formula  case  theory  remark  result
free-standing (100) slab of nonpolar orthorhombic (Pbcn) Hf$_{0.5}$Zr$_{0.5}$O$_{2}$ with 6 cation layers  indexed with a = 4.9 Å, b = 5.7 Å, c = 5.2 Å, alternating Hf/Zr layers, coverage of 1 H$_{2}$O per 30 Å² surface cell on each side  HSE06 on r2SCAN+rVV10 geometries  not checked against measurements; sensitive to the arrangement of H  size of the vacuum-level shift from one face to the other 0.02 eV; IE shift vs. bare film (from bulk E$_{v}$, avg. of both faces) -0.78 eV
freestanding HfO$_{2}$ membrane with (100) faces and 6 cation layers, derived from the antipolar orthorhombic Pbca polymorph  Miller indices referred to a 10.0 × 5.2 × 5.0 Å cell, 2 HF adsorbed per 26 Å² surface cell on each side  PBEsol on r2SCAN+rVV10 geometries  not checked against measurements; sensitive to the arrangement of H  size of the vacuum-level shift from one face to the other 0.00 eV
unsupported (-101) nanosheet comprising 8 cationic layers of m-ZrO$_{2}$ (P21/c)  HF coverage of 1 per 35 Å² on each side  r2SCAN on r2SCAN+rVV10 geometries  not checked against measurements; sensitive to the arrangement of H  size of the vacuum-level shift from one face to the other 0.00 eV